Relaxed structures from a DFT study of interstitial C near the interface of HfO2/SiO2 on Si(001) (model 2)

They can include metastable forms and reference structures, such as a clean host or a free molecule. Learned potentials proposed many of the starting structures, and made any amorphous part.

A periodic cell (CH8Hf66O260Si244, charge +1, net moment 1 μB), relaxed in HSE06:
579
Lattice="10.8885 10.8885 0 -10.8885 10.8885 0 -0.2638 -0.329 39.0348" pbc="T T T"
O -2.943 7.976 0.215
O 7.95 7.983 0.22
O 2.73 8.07 0.292
O 2.733 18.958 0.287
O -8.215 13.463 0.395
O 2.662 13.456 0.378
Si 1.63 6.909 0.628
Si -1.88 9.171 0.568
Si 9.023 9.169 0.582
Si -3.534 12.512 0.646
Si 1.645 17.786 0.632
Si -4.054 6.876 0.703
Si 6.828 6.894 0.707
Si 7.38 12.519 0.66
Si -1.92 14.324 0.747
Si -1.903 3.44 0.758
Si -7.047 9.183 0.767
Si 3.835 9.189 0.765
Si -9.293 12.305 0.778
Si 1.566 12.315 0.767
Si -7.142 14.603 0.84
Si 3.745 14.588 0.822
Si -0.127 8.031 1.764
Si -0.118 18.908 1.768
Si -2.861 5.237 1.931
Si -5.42 13.402 1.875
Si 5.471 13.397 1.867
Si -2.87 16.127 1.923
Si -0.111 2.522 1.985
Si -2.805 10.755 2.048
Si -0.125 13.421 1.987
Si 2.605 5.316 2.087
Si -5.526 8.025 2.104
Si 5.358 8.038 2.11
Si -8.211 10.715 2.076
Si 2.663 10.724 2.061
Si 8.091 10.753 2.058
Si 2.618 16.194 2.086
Si -1.429 6.632 3.216
Si -1.431 17.516 3.214
Si 1.208 9.34 3.28
Si -6.788 12.083 3.33
Si 4.095 12.083 3.32
Si -4.196 14.801 3.334
Si 6.693 14.798 3.331
Si 1.213 20.222 3.284
Si 1.206 3.938 3.36
Si 4.013 6.627 3.42
Si -4.193 9.429 3.41
Si 6.696 9.434 3.416
Si -1.379 12.027 3.399
Si 9.519 12.026 3.404
Si 1.204 14.828 3.359
Si 4.019 17.508 3.42
Si -2.779 7.994 4.639
Si -8.223 13.454 4.644
Si 2.664 13.453 4.64
Si -2.779 18.881 4.638
Si -0.133 5.305 4.692
Si 2.593 8.006 4.674
Si -0.056 10.671 4.741
Si -2.798 13.434 4.67
Si 8.093 13.433 4.669
Si -5.531 16.132 4.736
Si 5.362 16.128 4.738
Si -0.133 16.194 4.692
Si 2.598 18.888 4.675
Si -0.051 21.555 4.745
Si -5.54 10.744 4.778
Si 5.342 10.748 4.776
Si -1.466 3.917 6.043
Si -4.145 6.633 6.023
Si 1.258 6.638 6.041
Si -9.563 12.071 6.023
Si 1.324 12.071 6.021
Si -1.465 14.805 6.043
Si -4.147 17.522 6.021
Si 1.259 17.525 6.041
Si -1.445 9.327 6.064
Si -6.931 9.352 6.057
Si 3.955 9.354 6.057
Si -4.149 12.102 6.072
Si 6.738 12.103 6.07
Si -6.903 14.79 6.075
Si 3.984 14.789 6.073
Si -1.445 20.213 6.064
Si -0.064 2.543 7.362
Si -2.816 5.276 7.407
Si 2.619 5.281 7.404
Si -5.54 7.977 7.377
Si -0.085 7.976 7.422
Si 5.347 7.978 7.376
Si -8.257 10.716 7.426
Si -2.809 10.71 7.407
Si 2.629 10.718 7.426
Si 8.078 10.709 7.404
Si -5.513 13.448 7.427
Si -0.064 13.431 7.363
Si 5.374 13.448 7.427
Si -2.816 16.164 7.404
Si 2.619 16.168 7.404
Si -0.084 18.863 7.422
Si 1.269 3.906 8.746
Si -4.178 9.329 8.74
Si 6.71 9.329 8.739
Si -1.432 12.082 8.735
Si 9.456 12.081 8.733
Si 1.269 14.794 8.746
Si -1.453 6.618 8.764
Si 3.989 6.635 8.766
Si 1.266 9.346 8.776
Si -6.872 12.067 8.752
Si 4.015 12.068 8.752
Si -4.16 14.82 8.787
Si 6.728 14.819 8.788
Si -1.452 17.505 8.763
Si 3.989 17.522 8.766
Si 1.266 20.234 8.775
Si -0.108 5.246 10.11
Si -2.819 7.975 10.113
Si 2.636 7.999 10.147
Si -5.528 10.689 10.092
Si -0.134 10.682 10.105
Si 5.359 10.689 10.091
Si -8.23 13.442 10.08
Si 2.657 13.443 10.081
Si -2.751 13.467 10.119
Si 8.137 13.465 10.118
Si -0.108 16.135 10.111
Si -5.54 16.169 10.135
Si 5.347 16.168 10.135
Si -2.817 18.862 10.111
Si 2.636 18.887 10.146
Si -0.135 21.57 10.104
Si -9.626 12.064 11.357
Si -4.127 12.053 11.379
Si 1.261 12.066 11.358
Si 6.761 12.051 11.378
Si -4.166 6.628 11.492
Si 1.227 6.614 11.451
Si -1.495 9.33 11.503
Si -6.872 9.365 11.502
Si 4.017 9.366 11.503
Si -6.877 14.777 11.479
Si 4.009 14.779 11.479
Si -4.163 17.517 11.491
Si 1.228 17.503 11.451
Si -1.494 20.218 11.502
Si -1.417 3.93 11.556
Si -1.417 14.819 11.558
Si 5.442 13.372 12.749
Si 0.02 2.502 12.802
Si 2.598 5.26 12.78
Si -0.153 7.933 12.849
Si -2.859 10.735 12.832
Si 8.028 10.731 12.831
Si -8.309 10.762 12.753
Si 2.578 10.763 12.752
Si -5.444 13.374 12.753
Si 0.017 13.39 12.807
Si 2.598 16.15 12.783
Si -0.149 18.823 12.849
Si -2.847 5.283 12.914
Si -5.474 8.02 12.863
Si 5.42 8.022 12.862
Si -2.846 16.172 12.916
Si 4.003 6.611 14.078
Si 1.253 9.349 14.08
Si -6.921 12.126 14.072
Si -1.401 12.056 14.111
Si 3.967 12.124 14.071
Si 9.489 12.054 14.101
Si 3.998 17.501 14.087
Si 1.257 20.236 14.084
Si 1.374 3.831 14.218
Si -4.16 14.689 14.229
Si 1.374 14.719 14.219
Si 6.726 14.687 14.223
Si -1.55 6.676 14.34
Si -4.228 9.466 14.301
Si 6.664 9.464 14.31
Si -1.545 17.565 14.339
Si 2.806 8.157 15.343
Si -5.932 15.772 15.3
Si 4.957 15.769 15.299
Si -0.361 4.909 15.355
Si -8.085 8.159 15.36
Si -0.245 10.52 15.431
Si -7.497 13.988 15.406
Si 3.391 13.987 15.404
Si -0.354 15.802 15.358
Si -0.241 21.414 15.426
Si -2.515 2.641 15.524
Si -6.014 10.524 15.517
Si 4.873 10.523 15.518
Si -2.511 13.536 15.537
Si -2.613 8.446 15.676
Si 8.288 8.443 15.68
O -1.473 3.841 15.889
O -7.019 9.285 15.889
O 3.867 9.282 15.883
O -1.466 14.735 15.896
O -1.365 9.451 16.004
O -1.357 20.343 16.002
O 2.084 7.448 16.618
H -10.482 11.162 16.606
H 0.404 11.151 16.613
O 2.088 18.353 16.649
H 5.259 5.236 16.717
O 0.418 5.329 16.701
H 5.261 16.117 16.717
O 0.429 16.232 16.698
O -2.836 12.773 16.945
O 8.048 12.757 16.926
O -5.819 11.269 16.965
O 5.057 11.268 16.968
O -7.087 13.58 16.976
O 3.795 13.581 16.974
O -3.334 8.304 17.166
O 7.588 8.287 17.177
Si 1.184 6.458 17.491
Si 1.181 17.355 17.511
Si -6.239 12.546 17.88
Si 4.647 12.55 17.879
O 0.028 7.348 18.184
O 0.016 18.231 18.206
Si -3.285 12.323 18.433
Si 7.602 12.312 18.416
O 2.129 5.598 18.498
O -3.312 10.684 18.505
O 7.585 10.675 18.495
O 2.113 16.492 18.525
Si -3.324 9.075 18.593
Si 7.58 9.066 18.6
O -4.81 12.921 18.594
O 6.082 12.919 18.583
O 3.911 7.38 19.021
O -6.96 7.34 19.074
O -7.31 12.325 19.108
O 3.589 12.352 19.122
O -2.028 8.544 19.429
O -6.784 9.889 19.368
O 4.109 9.918 19.369
O -2.253 1.984 19.537
O -4.576 8.522 19.502
O 6.308 8.53 19.484
O -2.026 19.43 19.467
Si -0.552 7.877 19.573
O -2.248 12.879 19.556
Si -0.549 18.757 19.604
Si 3.077 6.147 19.664
Si 3.066 17.008 19.701
Si 4.733 8.51 19.825
Si -6.152 8.494 19.854
O 4.176 5.128 20.227
Si -7.273 11.166 20.196
Si 3.638 11.193 20.211
O 0.543 8.77 20.286
O 4.139 15.96 20.262
O 0.556 19.637 20.314
O -0.93 6.568 20.521
O -0.433 3.732 20.564
O -0.426 14.64 20.595
O -0.912 17.456 20.568
O -4.149 5.737 20.746
O -4.106 16.67 20.744
Si -1.255 2.33 20.792
Si -1.246 13.234 20.81
O 2.02 6.551 20.857
O -8.673 10.73 20.936
O 2.024 17.414 20.905
O -0.176 1.082 20.985
O 2.237 10.76 20.955
O -0.148 12.004 21
Si 5.39 15.927 21.284
Si -5.466 15.97 21.25
O -6.67 8.332 21.405
O 4.215 8.319 21.37
O -6.307 11.525 21.424
O 4.617 11.54 21.431
Hf -2.666 6.692 21.607
O -5.276 14.426 21.644
Hf 1.971 8.479 21.656
O 5.563 14.39 21.707
Hf -2.632 17.585 21.664
Hf 1.969 19.348 21.703
Hf 0.206 5.204 21.778
O -3.907 10.467 21.798
Hf 0.231 16.085 21.833
O 7.001 10.473 21.858
Si -9.884 11.379 21.904
Si 1.026 11.412 21.926
O -2.118 2.369 22.178
O -2.107 13.265 22.195
O -1.838 8.667 22.269
O -1.81 19.552 22.351
Si -5.255 11.075 22.52
O -4.116 7.896 22.584
O 6.786 7.9 22.598
Si 5.624 11.051 22.556
O -1.748 5.427 22.718
Si -3.274 9.298 22.724
O -10.191 9.971 22.706
O 0.694 9.983 22.678
O -5.836 5.692 22.796
O 5.067 5.704 22.77
Si 7.635 9.294 22.77
O -1.72 16.3 22.768
O 0.555 7.307 22.921
O -9.255 12.441 22.901
O 1.64 12.443 22.963
O 0.58 18.181 22.976
O -0.056 3.723 23.076
O 2.014 4.978 23.062
O -0.026 14.585 23.115
O 2.025 15.856 23.146
O -7.994 8.13 23.518
O 2.881 8.131 23.468
O -4.903 12.341 23.481
O 5.955 12.307 23.55
Hf -5.996 7.692 23.609
Hf 4.894 7.72 23.59
O -5.606 9.923 23.632
O 5.209 9.866 23.594
Hf -5.481 14.445 23.578
Hf 5.365 14.428 23.641
Hf -1.811 3.263 23.907
Hf -0.497 8.797 23.93
Hf -1.795 14.161 23.925
Hf -0.442 19.665 24.035
Hf 1.581 3.161 24.079
O -2.982 9.874 24.213
Hf 1.591 14.05 24.174
O -3.713 3.934 24.289
O 7.852 9.857 24.273
O -7.224 13.753 24.266
O -3.688 14.834 24.283
Hf 1.969 6.506 24.4
O 3.656 13.726 24.384
Hf 1.969 17.392 24.481
O -1.918 7.636 24.868
O -1.897 18.53 24.942
O -0.159 2.369 25.184
O 3.797 6.567 25.181
O -4.748 7.505 25.24
O 6.14 7.494 25.242
O 3.825 17.413 25.185
O 0.646 5.199 25.291
Hf -4.295 11.264 25.252
Hf 6.654 11.32 25.317
O -2.663 12.703 25.276
O 8.255 12.72 25.294
O -0.168 13.254 25.262
O -0.072 10.206 25.368
O 0.651 16.054 25.382
O 0.019 21.066 25.456
O 0.67 7.801 25.552
O 0.673 18.647 25.621
O -5.643 15.291 25.797
O -1.789 4.446 25.901
O -1.806 15.307 25.944
O 5.227 15.274 25.9
Hf -0.914 6.295 26.033
O 2.003 3.303 26.095
O -5.095 12.866 26.142
Hf -0.909 17.169 26.126
O 1.998 14.178 26.205
Hf -1.074 0.803 26.335
Hf -3.299 8.544 26.292
Hf 7.572 8.567 26.321
Hf -1.144 11.684 26.316
O 5.817 12.871 26.258
Hf -6.977 13.696 26.346
Hf -3.716 3.606 26.425
O 5.67 10.039 26.437
O -5.287 10.062 26.436
Hf -3.737 14.439 26.403
Hf 3.901 13.673 26.497
O -2.747 10.484 26.6
O 8.205 10.503 26.621
Hf 5.211 6.321 26.719
Hf -5.687 6.315 26.758
Hf 0.201 3.682 26.977
Hf 1.065 9.353 27.015
Hf 0.175 14.523 27.066
O -7.813 8.822 27.19
Hf -9.715 9.382 27.194
O 2.977 8.995 27.302
O 3.335 11.9 27.288
O -7.558 11.968 27.257
O -1.807 7.598 27.367
O -1.867 18.452 27.439
O -4.013 5.255 27.535
O -4.066 16.064 27.542
O -1.123 2.301 27.698
O -0.128 5.562 27.783
O -4.484 7.799 27.761
O 6.383 7.777 27.769
O -1.233 13.126 27.773
O 0.016 10.872 27.884
O -10.774 10.953 27.906
O -0.233 16.361 27.892
Hf -6.47 10.208 28.114
Hf 4.517 10.257 28.147
O 3.834 6.378 28.208
O -7.008 14.584 28.187
O 7.311 13.733 28.339
O 3.881 17.11 28.262
O -3.733 13.603 28.387
O 3.795 14.384 28.396
O 1.106 2.773 28.522
O 0.786 8.067 28.497
O 0.769 18.822 28.504
O 1.05 13.509 28.571
O 6.518 10.199 29.05
O -4.468 10.239 29.085
Hf -7.956 13.015 29.126
Hf -0.884 7.018 29.198
O -8.555 9.978 29.191
Hf 2.853 12.686 29.24
Hf -8.145 7.724 29.288
Hf 2.744 7.896 29.281
Hf -0.962 17.961 29.28
O 2.562 10.373 29.419
O -6.328 11.839 29.39
O 4.723 11.881 29.384
Hf -0.268 1.411 29.51
Hf -3.674 4.536 29.542
Hf -0.416 12.23 29.531
Hf -3.775 15.385 29.516
O -6.382 8.623 29.552
O 4.538 8.694 29.58
Hf 6.7 12.214 29.613
O -1.878 5.325 29.69
O 8.719 11.682 29.723
Hf -4.382 12.157 29.722
Hf -4.458 8.131 29.76
Hf 6.5 8.244 29.782
O -2.061 16.304 29.816
Hf 4.12 5.015 29.874
O 5.973 6.129 29.939
O -4.902 6.093 29.986
O -2.279 8.334 29.951
Hf 4.124 15.647 30.041
O -2.251 19.363 30.047
O -2.395 11.685 30.218
O -5.384 14.264 30.246
O 5.711 14.157 30.283
O 2.734 6.234 30.505
O -9.198 12.218 30.51
O 2.693 16.929 30.512
O 2.85 3.557 30.634
O 1.401 12.209 30.595
O -0.244 10.366 30.682
O 2.885 14.151 30.864
O -0.224 21.438 30.854
O -0.155 6.492 30.992
O -0.195 17.32 31.015
O -0.27 2.845 31.101
O 1.843 8.356 31.105
O -0.461 13.75 31.079
Hf -2.082 9.987 31.244
Hf -9.059 10.268 31.21
O 1.911 19.169 31.16
Hf 1.792 10.302 31.311
Hf 8.667 10.333 31.28
O -2.979 3.856 31.382
O -3.204 14.633 31.423
Hf -1.094 4.696 31.577
O -3.973 9.077 31.613
O 7.059 12.059 31.552
Hf -1.248 15.601 31.613
O 6.877 9.23 31.655
O -7.133 10.47 31.736
O -4.886 12.034 31.793
Hf 1.621 2.834 32.064
O 4.918 5.06 32.132
Hf 1.352 13.667 32.078
O 4.956 15.671 32.137
O 3.529 10.456 32.177
Hf 1.548 6.637 32.252
Hf 6.218 13.835 32.343
Hf -5.034 14.137 32.346
Hf 1.517 17.455 32.252
O 0.907 4.668 32.456
O 0.732 15.504 32.507
O -5.489 7.416 32.64
O 5.303 7.667 32.718
Si -6.003 11.11 32.66
O 4.722 12.656 32.931
O -7.156 13.476 32.932
O -9.404 11.601 32.966
O 1.212 11.654 32.983
Si -4.558 8.646 33.086
Si 6.266 8.893 33.136
Si -6.18 6.024 33.173
Si 4.697 6.256 33.243
O -1.985 10.274 33.206
O -1.788 5.365 33.292
O 8.95 10.399 33.253
O -1.951 16.256 33.31
O 3.146 17.148 33.334
O 3.131 6.419 33.438
Si 4.316 11.176 33.374
O 0.556 7.717 33.58
O -5.335 9.969 33.592
O 0.561 18.491 33.618
C -6.763 12.41 33.687
O 5.514 10.165 33.795
O -3.368 8.347 34.145
O 7.481 8.489 34.136
O 6.641 14.315 34.201
O -4.474 14.363 34.185
O 1.264 2.713 34.361
O 1.572 13.557 34.424
O -5.402 5.775 34.543
O 5.584 5.927 34.544
Si 1.752 11.873 34.501
Si -9.135 12.011 34.496
Si -2.301 9.521 34.62
Si 8.612 9.584 34.616
O 3.261 11.362 34.636
O -7.522 12.082 34.77
Si -1.691 5.256 34.889
Si -1.678 16.069 34.882
O -0.727 14.745 35.043
Si 0.066 7.723 35.103
Si 0.044 18.555 35.128
Si -4.515 4.619 35.233
Si -4.551 15.566 35.245
O -0.859 3.904 35.252
O -0.915 9.003 35.278
O -0.919 19.849 35.26
O -0.864 6.475 35.508
O -0.89 17.299 35.531
Si 0.667 3.629 35.624
Si 0.767 14.487 35.578
O -3.09 5.224 35.675
O -9.905 11.286 35.695
O 0.847 11.308 35.691
O -3.048 15.914 35.711
O 1.561 4.934 35.804
O -3.014 10.37 35.813
O 7.927 10.408 35.842
O 1.604 15.815 35.803
O 1.353 7.583 36.103
O 1.335 18.438 36.133
O 5.504 15.149 36.541
O -5.448 15.222 36.525
Si 1.893 6.201 36.779
Si 1.927 17.07 36.792
O 0.754 2.658 36.907
O 0.693 13.567 36.898
Si 0.329 1.096 37.031
O 3.503 6.198 36.981
O -1.362 11.924 37.049
Si 0.235 12.013 37.028
O 3.542 17.059 36.971
O -1.267 1.009 37.056
Si -2.551 10.847 37.295
Si 8.402 10.859 37.316
Si 4.646 5.224 37.605
Si 4.682 16.065 37.586
O -3.759 11.569 38.119
O 7.197 11.595 38.132
O 1.095 5.938 38.176
O -1.923 9.627 38.177
O 9.005 9.629 38.201
O 1.134 16.79 38.188
H -1.791 3.479 38.402
O -5.144 6.054 38.425
O 5.726 6.096 38.425
O -9.976 11.321 38.366
O 0.829 11.353 38.364
H -1.799 14.373 38.397
O 3.933 4.125 38.516
O 3.934 14.983 38.492
H -6.686 9.451 38.593
H 4.199 9.45 38.588
